Within DFT-HSE06, a (110)-oriented surface of orthorhombic In₃As₂Sb (Cmc2₁) (slab thickness = 13.0 Å) (remark: doubtful: it includes the strain energy of another functional's geometry) is found to have a surface energy of 0.41 J m-2.
A (112̄0)-oriented surface of trigonal MgZn₂SSe₂ (P3m1) (slab thickness = 6.0 Å) was studied in AM05 (remark: doubtful: it includes the strain energy of another functional's geometry), where its surface energy equals 0.48 J m-2.
Within DFT-PBEsol, a (010)-oriented surface of monoclinic Bi₃SeS₃ (P2₁/m) (slab thickness = 7.7 Å) is found to have a surface energy of 0.27 J m-2.
Within MEAM (force field), the (110) surface of Co4Pt (I4/m) (8.0 Å film) is found to have a surface energy of 2.11 J m-2.
Within BEEF-vdW, the (11-20) surface of SrIn2N2 (P63/mmc) (5.2 Å film) (remark: doubtful: it includes the strain energy of another functional's geometry) is found to have a surface energy of 1.11 J m-2.
A (110)-oriented surface of cubic ZrNiBi (F4̄3m) (slab thickness = 6.6 Å) was studied in DFT-HSE06 (remark: doubtful: it includes the strain energy of another functional's geometry), where its surface energy equals 1.06 J m-2.
Within DFT (LDA), the (11-20) surface of SnGe3Se3Te (R3m) (8.1 Å film) (remark: doubtful: it includes the strain energy of another functional's geometry) is found to have a surface energy of 0.43 J m-2.
A (101̄0)-oriented surface of hexagonal Sc₃Ru₂IrAl₃ (P6̄2m) (slab thickness = 11.7 Å) was studied in DFT-r2SCAN, where its surface energy equals 1.68 J m-2.